Within r²SCAN, monoclinic Zn2Si2PSbAs2 (C2, #5) (remark: doubtful: it includes the strain energy of another functional's geometry) is found to have an enthalpy of mixing ΔH_mix from the C2 end members Zn2Si2PAs3 and Zn2Si2PSb3 of 11.62 meV atom⁻¹.